DFT results

ordered Cs2Te0.5Se0.5S2 [#8] by SevenNet-l3i5 (machine-learned potential) -> formation energy from the elements -0.8 eV atom⁻¹
CaScSe2 [P4/mmm], on the lattice of CaYSe2 by GGA-PBEsol -> electronic density of states near the Fermi level (within about 0.2 eV) 0.464 states/eV per atom, average electron speed at the Fermi level 5.139 10⁵ m/s, ħω_p (directional average) 3.898 eV, basal-plane Drude plasma energy ħω_p 3.932 eV, Drude plasma energy ħω_p along the c axis 3.828 eV, ρ × λ (directional average) 18.09 10⁻¹⁶ Ω m²
C2 Nb1 Si2 Zr3 [#156] by HSE (remark: doubtful: it includes the strain energy of another functional's geometry) -> formation energy from the elements -0.8 eV atom⁻¹
Sr2PdZn [R3m] by GGA-PBEsol (remark: without LO-TO splitting) -> highest phonon wavenumber at q = 0 (without LO–TO splitting) 193 1/cm